{"compound": "freestanding (100)-oriented Hf0.5Zr0.5O2 thin film 6 cation layers thick, cut from the ferroelectric orthorhombic Pca2_1 phase", "system": "c as polar axis, alternating Hf and Zr planes, 1×2 cell, no passivation, 1 Be for Hf with 1 O vacancy per cell of 51 Å², dopants in the sub-surface cation layer at the face lower in vacuum level before doping", "method": "r2SCAN+rVV10", "remark": "not checked against measurements; the doped film is only metastable", "avg. effective CN of Be": 3.9, "average Be–ligand distance in the first coordination shell [angstrom]": 1.664, "mean Be Bader charge [e]": 1.74, "min. V_O–Be spacing [angstrom]": 3.16, "mean change in the vectors of bonds distant from the dopant sites [angstrom]": 0.02}